Calculated properties

compound; space group; method; real part of the relative permittivity at 633 nm; imaginary part of the dielectric constant at a wavelength of 633 nm
CuGeY2; Amm2; r²SCAN; 1.5; 17
HgPd3; I4/mmm; r²SCAN; -9.0; 18
In3Zr4; P6/mmm; r²SCAN; -0.62; 23
In5Ir; I4/mcm; r²SCAN; 11; 39
Al16Ir3Sc4; P4/mmm; r²SCAN; 1.0; 25
Ga4Y; P2_1/m; r²SCAN; 5.5; 29
AgSr8; I4/mmm; r²SCAN; -8.2; 5.2
Ta2Pd4Pt; C2/m; r²SCAN; 14; 24
Ag2AlGa4; R-3m; r²SCAN; -26; 29
MgAg5Zn4; P4/mmm; r²SCAN; -9.6; 5.9
Al2MgY; P4/mmm; r²SCAN; 2.2; 29
Hg2TeS; P-4m2; r²SCAN+rVV10; 9.6; 6.7